Computed values

Crystal  Symmetry  Functional  Remark  Result
PbO  P42/mmc  PBE  doubtful  density of electronic states g(E) within roughly 0.2 eV on either side of the Fermi level 0.390 states/eV per atom; Fermi velocity averaged over the Fermi surface 2.540 10⁵ m/s
PbLa2ZrO6  P21/c  LDA  -  hole eff. mass (directional harmonic avg.) 1.677 m0